At the B2GP-PLYP-D3(BJ)//ωB97X-D3(BJ) level, the gas-phase electron-impact dissociative ionization RuHF2 + e⁻ → H⁺ + RuF2 + 2e⁻ (remark: not checked against measurements) shows a thermodynamic energy threshold E_thr at 0 K of 15.80 eV.
At the r2SCAN+rVV10 level, antipolar orthorhombic (Pbca) ZrO2 (clamped to the polar phase's (001) plane at +3% biaxial strain, in its own lowest orientation) shows a cell volume normalized per cation site of 34.71 Å³ and a mean of the two in-plane normal stresses (positive in tension) of 10.9 GPa.
At the DD-r2SCAN level, an interstitial Ir atom in quartz (O2Si) (P3221) (total magnetization (μB): 1 for q = +2, 2 for q = +1, metastable minimum for q = +1) (remark: a lower electronic state was found; such barriers missed their lab check, and real ones can be far lower) shows a classical barrier for hole capture at charge state +1 (configuration-coordinate diagram) of 2.42 eV and a hole capture barrier from Marcus theory (initial charge state +1) of 0.72 eV.
According to DFT-HSE06, Ti-vacancy-assisted migration of Ti-site Si in anatase O2Ti (path: the lowest for long-range travel along one line, charge -4) (remark: not checked against measurements) has a migration barrier of 2.32 eV.
According to r2SCAN on r2SCAN+rVV10 geometries, the reaction Si-H + NH3 → Si-NH2 + H2 of one molecule with one Si-H bond in hydrogenated amorphous silicon carbide (a-SiC:H, 42 at.% H, Si40C44H60 cell) (at one 1.49 Å bond picked as typical, with the attacked Si bonded to 1 H, 2 C and 1 Si, and the leaving H to 1 Si) (remark: barely checked against measurements; the glass is a bond-switching model; probably about 0.2 eV too low, to judge by coupled cluster on molecules) has an E(TS) − E(free molecule) − E(empty glass) of 2.11 eV and an activation barrier ΔE‡ referenced to the molecule's most stable precursor state at the bond of 2.00 eV.
According to r2SCAN+rVV10, initially bare NiAl(110), after adsorbing 8.7 N per nm² (0.92 nm² cell) (remark: a rebuilt layer, which a real surface needn't reach; r2SCAN+rVV10's magnetism here may be an artefact; this coverage is unstable against its neighbours, or a lower structure was missed) has a ⟨q_Bader⟩ before modification, surface Al sites taking up 2 added N of 1.51 e, an average Bader charge on surface Al atoms with 2 added N, after surface modification of 2.19 e, a mean interatomic distance, prior to modification, along the Al–Ni back bonds that stay intact, for surface Al binding 2 added N of 2.510 Å and a mean bond distance from surface Al carrying 2 added N to its back-bonded Ni neighbours, intact bonds, after modification of 2.641 Å.
According to B2GP-PLYP-D3(BJ)//ωB97X-D3(BJ), cleavage of the PtOCl–Cl bond in gas-phase PtOCl2 (remark: not checked against measurements; a ground state's spin is unsure) has a bond dissociation energy D_0 of 2.19 eV.
At the DFT-PBEsol level, Sr-doped tetragonal (P42/nmc) ZrO2 with Sr on 3.12% of cation sites and compensating vacancies on 1.56% of O sites (Zr31SrO63 SQS supercell, one configuration, matched to the polar phase's (111) plane at -1% biaxial strain, own lowest-energy orientation) (remark: the same calculation in r2SCAN+rVV10 missed its lab check; functionals disagree widely) shows a mean static dielectric constant at fixed strain of 71.2, a zero-frequency out-of-plane permittivity, strain-clamped, with the fourfold axis roughly 55° from the film normal of 105.5, a lowest principal static κ at fixed strain of 22.9, a second-largest principal static permittivity at constant strain of 50.6 and a largest eigenvalue of the static dielectric tensor at fixed strain of 140.2.
At the DD-PBE0 level, amorphous InYO_x with In/Y = 5/1 (atomic ratio) (remark: a learned potential made the glass; not checked against measurements; larger cells give narrower gaps) shows a calculated gap measured between the tail states of 3.14 eV.
According to a mean-field microkinetic model on RPBE//rev-vdW-DF2 (worse than guessing on published processes), the thermal ALD cycle MoCl5 / purge / SiH(CH3)3 / purge for Mo on Mo(110) (doses: 10 Pa for 2 s then 100 Pa for 10 s, with 5 s purges) (remark: this model missed its lab check; saturation is unsure, as dense layers rebuild the surface; no growth of Mo, with solid MoCl2 favoured; that may be false, as this functional puts deposition too far uphill) has a net Mo growth per cycle at 100 °C of 0.00 atoms/nm² and a net Mo growth per cycle at 200 °C of 0.00 atoms/nm².
At the r2SCAN+rVV10 level, the reaction O-H* + MoO2Cl2 → O-MoO2Cl* + HCl at a full inhibitor layer of methanethiol (bound by MeSH + OH* → CH3S* + H2O; 4.5 per nm²), less one molecule per cell, on OH-terminated amorphous Al2O3 (7.2 OH nm⁻²) (1.11 nm² supercell) (remark: an unconfirmed saddle; one patch of a glass that a learned potential made; the slab has a lower form) shows a transition-state H–Cl distance (reacting atoms) of 1.76 Å, a transition-state Mo–O distance (reacting atoms) of 2.00 Å, a transition-state O–H distance (reacting atoms) of 1.06 Å and a transition-state Mo–Cl distance (reacting atoms) of 3.25 Å.
At the rev-vdW-DF2//r2SCAN+rVV10 level, the reaction HfCp2Me2 → C12H15Hf* + H* (by C-H scission, with the H going to the surface's N; HfCp2Me2 = bis(cyclopentadienyl)dimethylhafnium) on bare TiN(100) (1.16 nm² cell) (remark: not checked against measurements) shows a reaction energy from the separated reactants to the adsorbed products of 0.03 eV.